Simulation summary

Q: What does DFT (r2SCAN) give for cubic Sr3Ni4Cu4 (I-43m, no. 217)?
A: The compression modulus is 75 GPa.

Q: What does DFT (r2SCAN) give for hexagonal SrPt4Ga6 (P-6m2, no. 187)?
A: The interband imaginary permittivity ε″ at 0.5 eV is 94, the interband imaginary permittivity ε″ at 0.75 eV is 78, the interband imaginary permittivity ε″ at 1 eV is 45, the interband imaginary permittivity ε″ at 1.25 eV is 37, the interband imaginary permittivity ε″ at 1.5 eV is 25 and the interband imaginary permittivity ε″ at 2 eV is 15.

Q: What does DFT (r2SCAN) give for orthorhombic TiNb5Rh6 (Immm, no. 71)?
A: The width of the hyperbolic frequency range is 0.00 eV and the average interband ε₂ between 800 and 2500 nm is 61.

Q: What does DFT (r2SCAN) give for rhombohedral Y2AuZn16 (R3m, no. 160)?
A: The interband imaginary permittivity ε″ at 0.5 eV is 129, the interband imaginary permittivity ε″ at 0.75 eV is 65, the interband imaginary permittivity ε″ at 1 eV is 41, the interband imaginary permittivity ε″ at 1.25 eV is 30, the interband imaginary permittivity ε″ at 1.5 eV is 27 and the interband imaginary permittivity ε″ at 2 eV is 23.

Q: What does DFT (r2SCAN) give for Ba3AuIn3Ge2 (P-62m)?
A: The optical dielectric constant (real part, 633 nm) is -3.7 and the imaginary part of the relative permittivity at 633 nm is 24.

Task: estimate the DFT (r2SCAN) result for monoclinic Y4SiSe2S (P2/m, no. 10).
Answer: average interband ε₂ between 800 and 2500 nm 7.0

Q: What does DFT (r2SCAN) give for tetragonal Ba2Pd4AuGe3 (P-4m2, no. 115)?
A: The unscreened Drude plasma energy is 4.29 eV, the lowest bare plasma energy over all polarisations is 2.73 eV, the lowest plasmon energy ħω_pl is 11.86 eV, the −Re(ε)/Im(ε) at a wavelength of 633 nm is 0.55, the solar-weighted absorptance of an optically thick sample is 40 % and the visible light transmittance of a 10 nm film is 42 %.

Task: estimate the DFT (r2SCAN) result for monoclinic Zr2Pd3Cu2 (C2/m, no. 12).
Answer: R(450 nm) 50 %, R(550 nm) 47 %, R(633 nm) 52 % and R(650 nm) 53 %

Task: estimate the DFT (r2SCAN) result for K2Sr2PuO6 (C2/m).
Answer: effective mass of holes at an angle of 13° to [10−1] 9.5 m_0 and effective mass of holes at an angle of 11° to [101] 24 m_0

Q: What does DFT (r2SCAN) give for orthorhombic DyPdSn (Pnma, no. 62)?
A: The bare plasma frequency ωpl is 3.79 eV, the root mean square (RMS) electron velocity on the Fermi surface is 5.30 ×10⁵ m/s, the resistivity–mean free path product (ρλ) is 19.0 ×10⁻¹⁶ Ω m², the plasma frequency along the direction where it is lowest is 3.48 eV, the max. plasma freq. is 4.29 eV and the resistivity scaling figure of merit ρλ for the best axis is 14.6 ×10⁻¹⁶ Ω m².

Task: estimate the r2SCAN+SOC result for V2CoAl (I4/mmm).
Answer: spin magnetization μ₀M 0.18 T

Task: estimate the r2SCAN+rVV10 shifted to the HSE06 gap result for Na2NdAcTe4 (P2/m).
Answer: refractive index at 589 nm normal to the bc plane 2.75, refractive index nc at 589 nm 2.96 and index of refraction along b at a wavelength of 589 nm 2.97

Task: estimate the DFT (r2SCAN) result for cubic TiCoPtAl (F-43m, no. 216).
Answer: D(EF) with spin-orbit interaction 0.18 per eV per atom and spin-orbit-corrected cohesive energy E_coh 5.38 eV atom⁻¹

Task: estimate the r2SCAN+U+rVV10 result for MnGa2I2Br6 (C2/m).
Answer: n-type DOS effective mass 0.67 m_0, effective DOS Nc (T = 300 K) 1.4e+19 per cm³, energy offset of the next same-spin conduction band 0.40 eV, valence-band hole effective mass 4.0 m_0, hole DOS mass mdh 4.3 m_0 and effective density of states in the valence band at 300 K 2.3e+20 per cm³

Q: What does r2SCAN+rVV10 give for orthorhombic Ba2HCl3 (Ibam, no. 72)?
A: The magnitude of CQ(H) is 0.0027 MHz and the maximum hydrogen nuclear quadrupole resonance (NQR) frequency is 0.0027 MHz.

Q: What does r2SCAN+rVV10 give for CsBiSnTe3 (P21/m)?
A: The formation energy from the elements is -0.59 eV atom⁻¹.